We ran DFT-r2SCAN on wurtzite-type GaN with scandium substituted on 33.3% of the cation sites ((0001) epitaxial film, -2% biaxial strain, alloy modeled by one Ga32Sc16N48 SQS) (remark: not checked against measurements) and found that its ε_⊥(0) relative to c at fixed strain is 10.38 and its ε_zz (static, z ∥ c) at constant strain is 12.15.
When interstitial Ag diffusion in beta-Ga2O3 (#12) (path: the lowest for long-range travel along one line, charge +1) is calculated with DFT-r2SCAN (remark: not checked against measurements), the minimum eigenvalue of ΔP_ij = P_ij(saddle) − ⟨P_ij(ground state)⟩, averaged over orientations, P being the elastic dipole tensor (positive for expansion) is -1.9 eV, the intermediate principal component of the activation elastic dipole, saddle point minus orientation-averaged ground state (positive if it expands the crystal) is 0.1 eV and the ΔP_max, largest principal elastic dipole of the transition state after subtracting the orientation-averaged ground-state dipole (positive for dilatation of the crystal) is 0.4 eV.
We ran binary-encounter-Bethe (BEB) theory on Hartree-Fock orbitals with an ωB97M-V threshold on gaseous B(SiMe3)Cl2 (name: dichloro(trimethylsilyl)borane) (remark: not checked against measurements) and found that its total electron impact ionisation cross-section at 10 eV is 0.0468 Å², its total electron impact ionisation cross-section at 12 eV is 0.384 Å², its total electron impact ionisation cross-section at 15 eV is 2.01 Å², its total electron impact ionisation cross-section at 20 eV is 6.69 Å², its total electron impact ionisation cross-section at 30 eV is 13.3 Å² and its total electron impact ionisation cross-section at 50 eV is 18.5 Å².
When O replacing N (O_N) in wurtzite InN (#186) (charge +1, defect conc. 1E20 cm-3, w/o free-carrier scattering) is calculated with r²SCAN + T-matrix and Boltzmann transport (remark: this method missed its lab check on dopants that give free carriers; the defect's scattering is probably a little low), the average phonon-defect scattering rate at 0.5 THz due to force-constant changes only is 0.0013 ns⁻¹, the average phonon-defect scattering rate at 1 THz due to force-constant changes only is 0.030 ns⁻¹, the average phonon-defect scattering rate at 1.5 THz due to force-constant changes only is 0.20 ns⁻¹, the average phonon-defect scattering rate at 2 THz due to force-constant changes only is 0.90 ns⁻¹, the average phonon-defect scattering rate at 3 THz due to force-constant changes only is 8.7 ns⁻¹ and the average phonon-defect scattering rate at 4 THz due to force-constant changes only is 6.7 ns⁻¹.
We ran RPBE//r²SCAN+rVV10 on the reaction Ge2H6(g) → GeH3* + GeH3* (dissociative adsorption) at two neighbouring rebonded atoms at a step's foot (bare Ge and bare Ge) on otherwise H-covered Si(001)-(2×1) with SB steps (rebonded) (in-plane supercell area 4.73 nm²) (remark: r2SCAN+rVV10 missed its lab check on barriers) and found that its activation energy from the adsorbed state is 0.67 eV, its E_TS relative to separated reactants is 0.69 eV and its energy barrier of the reverse step is 2.30 eV.
When gaseous AlF3(PMe3) (name: trifluoro(trimethylphosphine)aluminium) is calculated with r²SCAN-D4//ωB97X-D3(BJ) (remark: not checked against measurements; the ion is at best metastable), the vertical detachment energy (VDE) of the anion as a loosely bound fragment complex is 2.52 eV.
When the F⁻-facilitated Si–Si hydrolysis step in aqueous silicon etching (cluster model Si(SiH3)F2-SiH3) (microsolvated by 3 extra waters, 1 mol/L etchant, associative route) is calculated with PBE0-D3(BJ)/SMD//B3LYP-D4 (remark: this method missed its lab check; in ωB97M-V/SMD it lies below a neighboring minimum, so is no barrier from that side), the ΔG‡ for H transfer via TS3 measured from the separated reactants at 25 °C is 38.0 kJ/mol.
We ran ωB97M-V//ωB97X-D3(BJ) on loss of neutral GeCl3 on electron ionization of gaseous GeCl3(NiPr2) to leave a rearranged NiPr2⁺ cation and 2 free electrons (remark: not checked against measurements) and found that its 0 K thermochemical threshold energy is 8.12 eV.
We ran DFT-PBEsol on C randomly substituted for Si in WSi2 (#139) (Si-site fraction 9%, overall site fraction 5.8/100) (remark: many defects may have changed form on relaxing; some light atoms bonded to each other) and found that its typical nearest-neighbor distance d(C–C) is 3.19 Å, its typical distance d(C–W) to the closest W atom is 2.24 Å, its typical distance d(C–Si) to the closest Si atom is 2.09 Å, its typical nearest-neighbor distance d(W–W) is 3.12 Å, its typical distance d(W–Si) to the closest Si atom is 2.57 Å and its typical nearest-neighbor distance d(Si–Si) is 2.58 Å.
When CH2CHCH(CH2)O(a) → CH2CH(O)CHCH(a) + H(a) on the Mo(110) facet is calculated with RPBE//rev-vdW-DF2, the forward barrier E_a,fwd, referenced to the adsorbed reactant is 0.43 eV.
When wurtzite-type Ga0.75Sc0.25N with lutetium substituted on 8.33% of the cation sites (unstressed, one Ga32Sc12Lu4N48 SQS, uniform polarity inversion across the flat-layer hexagonal state) is calculated with DFT-r2SCAN (remark: the same calculation in r2SCAN+rVV10 missed its lab check; real films switch at far lower fields), the intrinsic coercive field for forward switching, from the steepest slope of the energy path is 21.5 MV/cm and the backward-switching intrinsic E_c, from the steepest gradient of the energy–polarization path is 20.9 MV/cm.
We ran r²SCAN ΔSCF on a vacant C site (Va_C) in 4H-SiC (#186) (4H polytype, charge 0, on the C site with 4 Si at 1.89 Å, atom: C with 4 Si at 1.89 to 1.98 Å, 3.0 Å from the defect) (remark: such values missed their lab check) and found that its ΔE_B(C 1s) relative to the same site in the perfect lattice is 0.25 eV, its C 1s core-level binding energy shift relative to the average over C sites in the perfect crystal is 0.28 eV, its initial-state C 1s binding-energy shift with respect to the corresponding site in the pristine crystal is 0.45 eV and its final-state contribution to the C 1s core-level shift relative to the same site in the perfect crystal is -0.20 eV.
We ran DFT-r2SCAN on the fcc Ir(111) / 1 atomic plane of bcc W(110) / fcc Ir(111) junction (stack listed bottom to top, 15:14:15 surface unit cells, maximum strain 1.8%, twist between close-packed rows of successive crystals 11° then 11°, leads twinned) (remark: this method missed its lab check; an idealized interface; a layer is distorted or partly rebuilt) and found that its adhesion energy between the tungsten layer and the upper iridium is 6.82 J m⁻².
When the reaction Ta(N(CH3)2)5* → Ta(CH3NCH2)(N(CH3)2)4* + H* on Si-terminated TaSi2(10-12) is calculated with r²SCAN+rVV10//rev-vdW-DF2 (remark: the same calculation in rev-vdW-DF2 missed its lab check; the barrier may be too low, as DFT didn't follow the whole path), the forward barrier E_a,fwd, referenced to the adsorbed reactant is 0.34 eV and the transition-state energy relative to the gas-phase reactant is -0.68 eV.
When gaseous Co(C2H4)2⁻ (triplet, anion of: bis(ethylene)cobalt) is calculated with ωB97X-D3(BJ), the minimum center–ligand bond length r(Co–C) is 1.968 Å, the maximum Co–C distance (central atom to ligand) is 1.975 Å and the C2H4-Co-C2H4 angle is 151 degrees.
We ran PBE0-D3(BJ) on the gas-phase reaction AlHMe2 + HF → AlHMeF + CH4 and found that its 298 K reaction enthalpy is -184.3 kJ/mol and its ΔrS(298 K, 1 bar) is -7 J/(mol K).